DFT results

Within PET-OMat-S (machine-learned potential), Ti3ZrBi2P2 [P3m1] (remark: without LO-TO splitting) is found to have a top optical phonon of 394 cm-1. Within EAM (force field), AgCo4Pd [F-43m] (remark: without LO-TO splitting) is found to have a top optical phonon of 412 cm-1. ScAlNa2Te4 [P2/m] was studied in GGA-PBEsol (remark: without LO-TO splitting), where its top optical phonon equals 277 cm-1. Within PET-OMat-S (machine-learned potential), PtNi5Fe4 [Amm2] (remark: without LO-TO splitting) is found to have a top optical phonon of 278 cm-1. A 2D slab of SnCdSeTe (in-plane εxx = εyy = +2%) was studied in r2SCAN meta-GGA (remark: without LO-TO splitting), where its top optical phonon equals 173 cm-1. Within GGA-PBEsol, Ga4P3As [R3m] (remark: without LO-TO splitting) is found to have a top optical phonon of 374 cm-1. ZnAgSr [P-62m] was studied in PET-MAD-S 1.6 (machine-learned potential) (remark: without LO-TO splitting), where its top optical phonon equals 145 cm-1. IrOsLa2Si4 [Amm2] was studied in SevenNet-0 (machine-learned potential) (remark: without LO-TO splitting), where its top optical phonon equals 326 cm-1. Within SevenNet-0 (machine-learned potential), CaYPTe [R3m] (remark: without LO-TO splitting) is found to have a top optical phonon of 240 cm-1. Within PET-OMat-S+D3(BJ) (machine-learned potential), ZnCdSe2 [P3m1] (biaxially strained by -2.4% in the (0001) plane) (remark: without LO-TO splitting) is found to have a top optical phonon of 217 cm-1. Within DFT-LDA, AlCuRu2 [P4/mmm] (remark: without LO-TO splitting) is found to have a top optical phonon of 366 cm-1. VTi2Si2C5 [P3m1] was studied in GGA-PBEsol (remark: without LO-TO splitting), where its top optical phonon equals 791 cm-1. Within MACE-MPA-0 (machine-learned potential), PtCuGaZn [F-43m] (remark: without LO-TO splitting) is found to have a top optical phonon of 164 cm-1. Within GGA-PBEsol, Al4PtCo3 [Pmmm] (remark: without LO-TO splitting) is found to have a top optical phonon of 382 cm-1. BiAsO4 [I41/amd] was studied in GGA-PBEsol (remark: without LO-TO splitting), where its top optical phonon equals 814 cm-1. Within GGA-PBEsol, BaKP [F-43m] (remark: without LO-TO splitting) is found to have a top optical phonon of 178 cm-1.